Task: estimate the rev-vdW-DF2 result for BH₃* on Cl-precovered Mo(110), 8.9 Cl nm⁻² (1.12 nm² cell) (remark: the layer rearranges into a higher form than its reference, and a lower one may exist).
Answer: net Bader charge of the adsorbate -0.65 e, ΔWF on adsorption -0.04 eV and ω_max of the adsorbate (harmonic) 2481 cm^-1

Q: What does LAK on r2SCAN geometries give for a Zn atom (bonded to 4 O; 3.82 Å from the defect) at an O vacancy (charge +2; the missing O was bonded to 2 In and 1 Ga; nearest metals In at 2.6 Å, In at 2.6 Å, Zn at 2.8 Å, In at 2.9 Å and Ga at 3.1 Å) in a-InGaZnO₄ model prepared by cooling at 270 K/ps (remark: such values missed their lab check; a learned potential made the glass)?
A: The nuclear quadrupole coupling constant C_Q of ⁶⁷Zn is 43.8 MHz.

Task: estimate the DD-PBE0 on r2SCAN geometries result for a single interstitial Cu atom in a-SiOCN:H with 11% H (Fermi level at mid-gap) (remark: not checked against measurements; the glass is a bond-switching model).
Answer: thermodynamically stable charge state 1 e

Q: What does unimolecular rate theory on PBE0-D3(BJ) give for gaseous CH3CH2OH (10 Pa in 100 Pa of N2) (remark: the same calculation in ωB97M-V missed its lab check on main-group rates)?
A: The log10(total rate constant/s⁻¹) for single-step unimolecular thermal decomposition at 100 °C is -24.1, the log10(total rate constant/s⁻¹) for single-step unimolecular thermal decomposition at 200 °C is -16.2, the log10(total rate constant/s⁻¹) for single-step unimolecular thermal decomposition at 300 °C is -10.9, the log10(total rate constant/s⁻¹) for single-step unimolecular thermal decomposition at 400 °C is -7.2 and the temperature for a total one-step unimolecular decomposition rate of 0.01 s⁻¹ is 620 °C.

Q: What does DFT (r2SCAN) give for interstitial H next to interstitial H in alpha-quartz GeO2 (space group P3121) (in its lowest form at each charge) (remark: the pair may not be bound; not checked against measurements)?
A: The E(2+/0) - E_VBM is 2.65 eV, the pressure dependence of the (+2/0) level above EV, d(ET − EV)/dP is 65 meV/GPa and the rate of change with pressure of EC − ET for the (+2/0) level is -23 meV/GPa.

Q: What does HSE06 on r2SCAN+rVV10 geometries give for wurtzite AlN with Zn on 16.7% of the cation sites and Zr on 16.7% of the cation sites ((0001) film at -2% biaxial strain, one quasi-random Al32Zn8Zr8N48 cell) (remark: this method missed its lab check)?
A: The theoretical bandgap energy (counting any defect levels) is 2.88 eV.

Task: estimate the ωB97M-V//ωB97X-D3(BJ) result for the gas-phase dissociation GaH3(OMe2)⁻ (in loosely held pieces) → GaH2(OMe2) + H⁻ (remark: not checked against measurements; the ion is at best metastable; a dipole-bound anion wouldn't show in this basis).
Answer: D(0 K) 2.59 eV

Task: estimate the r2SCAN+rVV10//rev-vdW-DF2 result for SiH adlayer on the Si-terminated Mo₃Si (110) facet (1.35 nm² cell) (remark: not checked against measurements).
Answer: mean formation energy per adsorbate at 14.0 per nm², against SiH₄(g) and H₂(g) -0.22 eV

Q: What does hybrid DFT (HSE06) give for interstitial O in a non-crystalline In-Ga-Zn mixed oxide (In:Ga:Zn = 5:1:3 by moles of metal) (at a site where it rests at charge 0 as a peroxide ion, with O bonded to Ga at 1.92 Å, In at 2.46 Å, In at 2.61 Å, and O bonded to Zn at 2.11 Å, In at 2.15 Å) (remark: a learned potential made the glass; not checked against measurements, and a related check on crystals missed; a single hole may be bound too weakly; one site in one model)?
A: The E_CBM - E(0/-) is 0.60 eV, the E_CBM - E(-/2-) is 0.92 eV, the acceptor ionization energy (0/-) is 1.46 eV and the E(-/2-) - E_VBM is 1.13 eV.

Q: What does r2SCAN+rVV10//rev-vdW-DF2 give for CH₃CC(O)CCHCHC(a) → CH₂CC(O)CCHCHC(a) + H(a) on the Ir(111) facet (remark: not checked against measurements)?
A: The ΔEr (each adsorbed species calculated separately) is -0.21 eV.

Q: What does rev-vdW-DF2 give for ZrCl4 adsorbed on bare C54-TiSi2(001) (coverage 0.64 per nm², intact) (remark: partly dissociated, with a bond stretched by over 18%; the thin slab distorts; the surface is metastable, as it has a lower form)?
A: The shortest bond from adsorbate Zr to surface Si is 2.59 Å.

Q: What does LC-ωPBE-D3(BJ)/SMD//B3LYP-D4 give for H₃O⁺-assisted hydrolysis of Ga(OH)₂(H₂O)–AsH₂ (a cluster mimicking GaAs) at the Ga–As bond in water (4 further explicit waters, etchant at 1 mol/L, hydrolysis) (remark: this method missed its lab check; no saddle was found, so a constrained structure stands in for it; in ωB97M-V/SMD it lies below a neighboring minimum, so is no barrier from that side; includes the metal's uptake of water; the metal may hold too few waters)?
A: The free energy of the second transition state (Ga–As bond breaking) relative to the isolated reactants at 25 °C is 0.8 kJ mol⁻¹.

Q: What does PBE0-D3(BJ)//ωB97X-D3(BJ) give for the dipolar dissociation (DD) channel e⁻ + PdF₃ → F⁻ + [PdF₂]⁺ + e⁻ (gas phase) (remark: not checked against measurements; a ground state's spin is unsure)?
A: The thermodynamic energy threshold E_thr at 0 K is 10.04 eV.

Task: estimate the LDA + Landauer transport result for Co at the (112̄2)[11̄00] symmetric tilt grain boundary in hcp Ru (substituting for Ru, 4.23 solute atoms per nm²) (remark: the same calculation in r2SCAN missed its lab check on pure metals' clean boundaries; the functionals differ widely on the added resistance; what a magnetic solute adds depends strongly on the functional; the functionals differ on the solute's moment; may not be converged; its magnetic state is unsure).
Answer: AR_↑ 0.880 fΩ m² and spin-down resistance-area product 0.880 fΩ m²

Q: What does HSE06-D3(BJ)//r2SCAN+rVV10 give for the reaction GeH2C4H9* → GeH2* + H* + CH2C(CH3)2(g) (β-hydride elimination; the group's β H atom goes to a surface Si atom that is three or more bonds from its site) at the two atoms of one dimer (Si-GeH2C4H9 and Si-H) on clean Si(001)-(2×1) apart from the reaction site (2.36 nm² cell) (remark: not checked against measurements; a lower path may exist; the saddle covers only part of the step)?
A: The activation energy from the start of the reaction path is 1.10 eV, the Ea,rev (from adsorbed products) is 0.06 eV and the overall energy barrier including desorption (largest rise from any state to a later one) is 2.24 eV.

Task: estimate the DFT (r2SCAN) result for a dangling bond on nitrogen bridging two silicon atoms, with fluorine introduced, near the interface of a Si₃N₄ film on (001)-oriented Si (0.6 Å into the amorphous Si3N4 from interface 2) (remark: one site in one model; shallow levels aren't counted; a lower structure may be missing).
Answer: charge state of lowest formation energy over the whole Si band gap 0.00 e